Within LAK, Sr on Al's site in a stack of amorphous Al2O3 between Mo(110) electrodes with 6.2 more O per nm² (2.4 Å from the electrode's outer plane at interface 1, at a site bonded to 5 O, 8.9×10¹³ per cm²) (remark: one site in one model) is found to have a Bader charge transfer from defect to electrode, in electrons gained by the electrode of -0.41 and a Bader effective charge of the Sr atom (negative = electrons gained) of 1.53 e.
Al on Ta's site in a stack of amorphous Ta2O5 between TiN(001) electrodes with 5.2 more O per nm² (2.8 Å from the electrode's outer plane at interface 1, at a site bonded to 1 N + 6 O, 8.6×10¹³ per cm²) was studied in LAK (remark: one site in one model), where its Bader charge transfer from defect to electrode, in electrons gained by the electrode equals -0.70 and its Bader effective charge of the Al atom (negative = electrons gained) equals 2.60 e.